Computed values

When rhombohedral BaCaPBr (#160) is calculated with r2SCAN with spin–orbit coupling, the SOC-induced valence-band spin splitting is 0.00 meV and the CB spin splitting is 0.00 meV.
We ran r2SCAN on tetragonal Ti8Sb (#139) and found that its electron occupation of the 3d subshell per titanium atom is 3.0, its barycentre of the filled part of the Ti 3d band referenced to the Fermi energy is -1.20 eV, its electron occupation of the 5s subshell per antimony atom is 1.5, its barycentre of the filled part of the Sb 5s band referenced to the Fermi energy is -10.59 eV, its electron occupation of the 5p subshell per antimony atom is 3.9 and its barycentre of the filled part of the Sb 5p band referenced to the Fermi energy is -3.99 eV.